Task: estimate the r2SCAN meta-GGA result for the (210) surface of Ba3Al7Si16 (P-43n).
Answer: γ<sub>surf</sub> 0.9 J/m^2